First-principles data

At the r²SCAN level, a Pt atom occupying a Pd lattice site (site 2 of 3) in Ba2Pd4SnSb3 (No. 21) (1/12 substitution) shows a lattice constant a of 6.696 Å, a lattice constant b of 6.713 Å, a lattice constant c of 10.87 Å, a mean distance from the doped site to its 4 nearest neighbours of 2.693 Å and a change in volume per atom of -0.043 %.
At the HSE06 level, SrCaPt2Al6 (No. 38) shows a volume of 20 Å³/atom.
At the r²SCAN level, a Pd atom occupying a Co lattice site (site 3 of 3) in Ti2Co3Sn2 (No. 160) (1/12 substitution) shows a density of states within about 0.4 eV of the Fermi level of 0.490 states/eV per atom, a spin polarisation near the Fermi level of 32.80 %, a net spin moment of the cell of 5.017 μB and a largest spin moment on one atom of 1.334 μB.
At the r²SCAN level, K2VCl3F(010) surface (No. 71) (7.3 Å thin film) (remark: not the ground state) shows an ionization potential of 3.0 eV.
At the WC level, a neutral missing S atom in shandite-type Co3Sn2S2 (28-atom simulation cell, with respect to the elemental phases) (remark: doubtful: it includes the strain energy of another functional's geometry) shows a formation energy of 3.1 eV.
At the GGA-PBEsol level, a B atom occupying a C lattice site (site 3 of 3) in KHgC3N3S3 (No. 11) (1/12 substitution) shows a theoretical widest gap near the Fermi level of 1.802 eV and a theoretical gap between filled and empty levels of 0.056 eV.
At the r²SCAN level, a neutral missing vanadium atom (site 4 of 7) in V15W (No. 65) (32-atom simulation cell) shows a mean outward shift of the defect site's first shell of neighbours of -0.134 Å and a largest shift of a host atom of 0.180 Å.
According to PET-OMat-S (machine-learned potential), SrPtSbAs (No. 38) (remark: doubtful: the cell and its end members may not have kept one structure) has an energy of mixing from SrPtAs2 and SrPtSb2 in the Cmcm structure of 26.15 meV/atom.